Calculated properties

RbAuGeSe3 [C2/m] / r²SCAN with spin–orbit coupling / valence-band spin splitting Δ_v 0.00 meV / valence-band spin-splitting strength α_v 0.00 eV Å / SOC-induced conduction-band spin splitting 0.00 meV / conduction band spin splitting parameter α_c 0.00 eV Å